We ran LAK on GePbSSe in Pmc21, no. 26 ((010) biaxial strain, ε = -1.5%) (remark: doubtful: it relaxed to a cell whose proportions differ from the given one's by over 8%) and found that its electron effective mass m* is 0.85 m₀.
We ran PW91 on Hf2O8SiSn in Pm, no. 6 and found that its electron effective mass m* is 0.43 m₀.
We ran PBEsol+D3(BJ) on Mg2O5Zn3 in Cm, no. 8 and found that its electron effective mass m* is 0.24 m₀.
When Ba2O6SnTi in Amm2, no. 38 is calculated with DFT (PBEsol), the electron effective mass m* is 0.41 m₀.
We ran DFT (PBE) on Hf3N8Si3 in Imm2, no. 44 and found that its electron effective mass m* is 0.47 m₀.
We ran DFT (PBEsol) on Al2GaIn2P5 in R3m, no. 160 ((10-10) biaxial strain, ε = +1%) and found that its electron effective mass m* is 0.12 m₀.
Experiment gives unstrained Sb2Se3 (Pnma) an electron mass of 2.2 m_e. When Sb2Se3 in Pnma, no. 62 (+2% (100) biaxial strain, out-of-plane dimension fixed) is calculated with DFT-LDA (remark: doubtful), the electron effective mass m* is 0.31 m₀.
We ran DFT (PBE) on AlGaSe3 in C2/m, no. 12 ((001) biaxial strain, ε = -1%) (remark: doubtful: the gap is so narrow that the bands may be inverted) and found that its electron effective mass m* is 0.07 m₀.